Calculated properties

| Crystal | System | Method | Remark | Result |
|---|---|---|---|---|
| conversion of adsorbed Rh(CH2CHCH2) and adsorbed oxygen into adsorbed Rh(CH2CHCH) and adsorbed OH on Rh(100) | - | harmonic transition-state theory on optB88-vdW//rev-vdW-DF2 | the same calculation in rev-vdW-DF2 missed its lab check on barriers | common logarithm of the rate constant of the forward reaction in s⁻¹ per site, at 200 °C and unit coverages 2.9; common logarithm of the rate constant of the forward reaction in s⁻¹ per site, at 300 °C and unit coverages 4.6; common logarithm of the rate constant of the forward reaction in s⁻¹ per site, at 400 °C and unit coverages 5.7; log10 of the backward rate constant in site⁻¹ s⁻¹ at 300 °C and unit coverages 4.2 |
| surface reaction (CH3)3CNH2(ads) → CH3C(CH2)(CH3)NH2(ads) + H(ads) on Ir(111) precovered with 1.9 ethylcyclopentadienyl groups per nm² | 1.61 nm² cell | harmonic transition-state theory on optB88-vdW//rev-vdW-DF2 | the same calculation in rev-vdW-DF2 missed its lab check on clean surfaces' barriers; may be too fast, as any rise to the separated fragments isn't counted | decadic logarithm of the forward rate coefficient in s⁻¹ at 200 °C 2.4; decadic logarithm of the forward rate coefficient in s⁻¹ at 300 °C 4.1; decadic logarithm of the forward rate coefficient in s⁻¹ at 400 °C 5.3 |